Simulation summary

When orthorhombic BaCl2 [Pnma] is calculated with GGA-PBEsol, the calculated minimum direct energy gap is 4.860 eV.
We ran HSE06 on an atomically thin sheet of 3R-MoSe$_2$ (1 monolayer) (remark: doubtful: the step to a band edge, which was taken from another method's bands, may not hold here) and found that its calculated minimum direct energy gap is 2.133 eV. Measurements on bulk MoSe2 (2H, P63/mmc) find a smallest direct gap of 1.6 eV.
When a sheet of BiSbSe3 [R3m] (3 layers) is calculated with HSEsol, the calculated minimum direct energy gap is 0.511 eV.
When an In$_2$AlPAs$_2$(11-20) slab [P3m1, No. 156] (4.2-Å-thick slab) is calculated with revPBE, the calculated minimum direct energy gap is 1.927 eV.
We ran PBE0@PBE on In2SeS [R3m] and found that its calculated minimum direct energy gap is 1.762 eV.
When an atomically thin sheet of BiSbSeTe$_2$ [R3m, No. 160] (2L) is calculated with HSEsol, the calculated minimum direct energy gap is 0.748 eV.
We ran PBE0@PBE on a sheet of Bi2Te2Se [R-3m] (3 layers) and found that its calculated minimum direct energy gap is 1.013 eV. Measurements on bulk Bi2Te2Se (R-3m) find a band gap of 0.3 eV.
When the (110) surface of Pb3SeTe2 [I4/mmm] (12.7 Å film) is calculated with LAK, the calculated minimum direct energy gap is 1.415 eV.